First-principles data

GaAl2Sb3 (Cc), Mg on Ga's site | r2SCAN+rVV10 with HSE06 band edges | acceptor ionization energy (-1/0) 0.03 eV | transition level ε(-1/0) measured down from the CBM 1.56 eV
BaVO2(PO4) (P21/c, no. 14), (010)-oriented surface, terminated by O over Ba, from the bulk band edges | r²SCAN | IP 6.77 eV
4H-SiC (P63mc), B on C's site next to interstitial F | r²SCAN | metastable acceptor ionization energy (-1/0) 2.39 eV | metastable transition level ε(-2/-1) measured from the VBM 1.09 eV
Ge2SeS3 (40-1) (Cm, no. 8), terminated by S over Se, from the bulk band edges | r2SCAN+rVV10 | IP 6.34 eV
Ag3Sn0.25Sb0.75 (Pmmn, no. 59), chemically disordered alloy | r²SCAN | formation energy from the elements 0.04 eV/atom
LiNb6Cl19 (Pmma, no. 51), S-for-Cl substitution (SCl), site 4j at 0.15 0.5 0.93 | r2SCAN+rVV10 with HSE06 band edges | ZPL energy for hole capture by the -1 charge state 1.07 eV | reorganisation energy λ for hole capture by a centre of charge -1 0.27 eV | avg. phonon energy (h⁺ capture at q = -1) 34 meV | lower bound on the HR factor for hole capture at charge -1 7.8 | classical NMP hole-capture barrier (initial charge state -1) 0.60 eV | luminescence peak if a centre of charge -1 captures a hole radiatively 0.80 eV
ZrSiO4 (I41/amd, no. 141), Al–Y complex (AlSi–YZr) | HSE06 (remark: the host may rearrange around Al_Si–Y_Zr(+1)) | association energy for Al_Si^{+1} + Y_Zr^{0} → (Al_Si–Y_Zr)^{+1} (positive if bound) 0.15 eV
monoclinic HfO2, N–vacancy complex (NO–VO) | HSE06 (remark: the host may rearrange around N_O–v_O(+7); N_O–v_O(+7) may not be converged; the host may rearrange around N_O(+6); N_O(+6) may not be converged) | association energy for Fermi level at the host's own trapped hole's level (positive if bound) -1.32 eV
ZrCoP (Pnma, no. 62) | r²SCAN | formation energy from the elements -1.14 eV/atom
LaScSb (I4/mmm, no. 139), dilute Cu impurity | r2SCAN+rVV10 (remark: it replaces Sb) | solution energy E_sol at solute saturation 0.81 eV | volume change -9.4 Å³ per solute atom
2H-MoS2, Re–H complex (Re_Mo–H_i) | HSE06 (remark: the donor level of Re_Mo is probably too deep) | association energy for Re_Mo^{+1} + H_i^{+1} → (Re_Mo–H_i)^{+2} (positive if bound) -0.51 eV | association energy for Re_Mo^{0} + H_i^{0} → (Re_Mo–H_i)^{0} (positive if bound) 0.77 eV
C4H4BrN2NaO3 (C2/c, no. 15), H vacancy (VH), site 8f at 0.21 0.04 0.23 | HSE06 | transition level ε(0/+1) measured from the VBM 1.27 eV | donor ionization energy (0/+1) 3.20 eV | acceptor ionization energy (-1/0) 1.86 eV | transition level ε(-1/0) measured down from the CBM 2.61 eV
wurtzite-stannite Cu2HgSiS4 (110), terminated by HgS over CuS, from the bulk band edges | r²SCAN | IP 4.99 eV
MgScGaO4 (Imma, no. 74), Sc vacancy (VSc) | r2SCAN with HSE06 band edges | FWHM at room temperature of the luminescence from electron capture by a centre of charge -2 0.65 eV
LaNi3Al9 (01-12) (R32, no. 155), terminated by Al over Al and 2 Ni and, on the other side, terminated by LaAl over Al, Al and Ni2Al | r²SCAN | surface energy averaged over both terminations 1.64 J/m2 | tensile surface stress averaged over both faces and all in-plane directions 1.4 N/m
Ba2SrO3 (10-10) (P-3m1, no. 164), terminated by BaO over SrO | r²SCAN | out-of-plane displacement of outer barium atoms (positive away from the slab centre) -0.07 Å | out-of-plane displacement of outer oxygen atoms (positive away from the slab centre) -0.56 Å
Sc2S3 (R-3m, no. 166) | r2SCAN+rVV10 | energy cost of exfoliation per unit area (ΔE_exf) 11.4 meV Å⁻² | per-atom exfoliation energy 27 meV/atom | exfoliation energy from a more stable stacking 17.1 meV Å⁻² | monolayer ionization potential 7.39 eV
pyrite-type SnO2 (Pa-3, no. 205), Sn vacancy (VSn) | HSE06 (remark: further charges may be stable) | transition level ε(+3/+4) measured from the VBM 1.14 eV | transition level ε(+3/+4) measured down from the CBM 1.42 eV | transition level ε(+2/+3) measured from the VBM 1.25 eV | transition level ε(+2/+3) measured down from the CBM 1.32 eV | transition level ε(0/+2) measured from the VBM 1.78 eV | transition level ε(0/+2) measured down from the CBM 0.79 eV
SrCa2P2 (P-3m1, no. 164), Ca vacancy (VCa) | r2SCAN+rVV10 with HSE06 band edges | transition level ε(-2/-1) measured from the VBM 0.69 eV | transition level ε(-2/-1) measured down from the CBM 1.63 eV
cubic BAs (F-43m), As on B's site next to C on As's site | HSE06 (remark: As_B–C_As(0) can rearrange into a lower defect; As_B–C_As can rearrange into a lower defect) | association energy for neutral pair from neutral constituents (positive if bound) 2.88 eV
YPtP (P-6m2), neutral Pt vacancy, Pt-rich | r²SCAN | formation enthalpy 1.88 eV
NbCoP (Pnma), (001) surface, ending in Nb over P | r²SCAN | on-site magnetic moment μ of the outermost Co atoms 0.94 μ_B
Sc7C5 (001) (C2/m, no. 12), terminated by Sc over C | r²SCAN | vacuum work function 3.22 eV
Cu2NiF5 (001) (Cmcm, no. 63), terminated by Cu over F | r²SCAN | on-site magnetic moment μ of the outermost Cu atoms 0.44 μ_B | on-site magnetic moment μ of the outermost Ni atoms 1.69 μ_B
chalcopyrite CaGeN2 (101), terminated by a half-occupied layer of N over Ca, from the bulk band edges | r²SCAN | IP 3.51 eV
Ba2SiSe4 (P21/m, no. 11), N-for-Se substitution (NSe), site 4f at 0.01 0.51 0.28 | r2SCAN+rVV10 with HSE06 band edges (remark: further charges may be stable) | FWHM at room temperature of the luminescence from electron capture by a centre of charge 0 0.51 eV
GaSb, Na_i migration, zinc-blende, q=+1 | RPA+ on r2SCAN's orbitals | migration energy for three-dimensional diffusion 0.92 eV
Mn3SiO4F2 (Pnma), (100) surface, ending in 2 F over MnO, from the bulk band edges | r2SCAN+U | electron affinity 2.95 eV
Mg2HgZnSe4 (I-42m), N on Se's site | r2SCAN+rVV10 with HSE06 band edges | transition level ε(-1/+1) measured from the VBM 0.48 eV | transition level ε(-1/+1) measured down from the CBM 1.65 eV
CuZnGaSe3 (Cm, no. 8), N-for-Se substitution (NSe), site 2a at 0.16 0 0.42 | r2SCAN with HSE06 band edges | acceptor ionization energy (-1/0) 0.04 eV | transition level ε(-1/0) measured down from the CBM 1.15 eV
ZrRh3B (110) (Pm-3m, no. 221), terminated by a half-occupied layer of Rh over ZrRhB | r²SCAN | out-of-plane displacement of outer rhodium atoms (positive away from the slab centre) -0.20 Å
ZrIn (001) (P4/mmm, no. 123), terminated by In over Zr and, on the other side, terminated by Zr over In | r²SCAN | surface energy averaged over both terminations 1.85 J/m2 | tensile surface stress averaged over both faces and all in-plane directions 1.1 N/m